{"formula": "Pt at the Σ5 (210)[001] symmetric tilt grain boundary in fcc Cu", "case": "one solute atom per 0.86 nm²", "xc": "PBEsol", "remark": "only its sign in r2SCAN was checked against measurements", "Rice-Wang change in the work of separation per solute atom (negative if embrittling) (solute left where the cleavage finds it) [eV]": 0.72}
{"formula": "dissociation SiH4* → SiH3* + H* on the mixed Ni/Si-terminated NiSi(111) surface precovered with 1.9 dmap per nm²", "case": "1.54 nm² cell, dmap: 1-dimethylamino-2-propoxide", "xc": "optB88-vdW//rev-vdW-DF2", "remark": "the same calculation in rev-vdW-DF2 missed its lab check on clean surfaces' barriers; the layer rearranges into a lower form than its reference; the layer has a lower arrangement that the search missed", "reverse activation barrier from the separately adsorbed products [eV]": 1.52}
{"formula": "Ni(CO)4 adsorbed on the N(CH3)2-precovered Si-terminated NiSi2(111) surface (2.6 N(CH3)2/nm²)", "case": "slab cell with a surface area of 1.15 nm²", "xc": "optB88-vdW//rev-vdW-DF2", "remark": "the same calculation in rev-vdW-DF2 missed its lab check on clean surfaces; an adsorbed state may be short-lived", "adsorption energy (negative if bound) [eV]": -0.78, "change in adsorption energy from the clean surface (positive if weaker) [eV]": -0.28}
{"formula": "amorphous In-Ga-Zn-O (In:Ga:Zn = 2:1:3)", "case": "H atom (of a hydroxyl; nearest O at 0.967 and 2.50 Å; its O has Zn at 2.06 Å (which has 4 O), Zn at 2.07 Å (4 O), In at 2.27 Å (5 O)) at an O vacancy holding two H (charge +2; as one H on metal and a hydroxyl; the missing O was bonded to 3 In and 1 Zn; nearest metals In at 2.1 Å, In at 2.1 Å, Zn at 2.5 Å, In at 2.6 Å and Zn at 3.2 Å)", "xc": "LAK on r²SCAN geometries", "remark": "such values missed their lab check, which had only other elements; a learned potential made the glass", "quadrupole coupling C_Q of ²H [MHz]": 0.301, "field-gradient asymmetry η": 0.02}